According to DFT-PBE, PrPdPtB [P3212] (remark: 4f moments left out) has a magnetic moment per atom of 0.0 μB per atom.
At the DFT-r2SCAN level, hexagonal Ni12Mn2P7 [P-6] (remark: the magnetic order is undecided) shows a magnetic moment per atom of 0.3 μB per atom.
According to DFT-r2SCAN, monoclinic FeMnCu2S4 [Pm] has a magnetic moment per atom of 0.0 μB per atom.
According to DFT-r2SCAN, NaRa2OsO6 [R-3m] has a magnetic moment per atom of 0.1 μB per atom.
According to r2SCAN+D4, triclinic SBr2 [P-1] has a magnetic moment per atom of 0.0 μB per atom.
At the r2SCAN+rVV10 level, cubic InMgF3 [Pm-3m] shows a magnetic moment per atom of 0.0 μB per atom.
According to r2SCAN+rVV10, tetragonal Mn6Rb3As5 [P4mm] has a magnetic moment per atom of 0.0 μB per atom.
At the DFT-HSE06 level, monoclinic BaCdS2O8 [C2/m] shows a magnetic moment per atom of 0.0 μB per atom.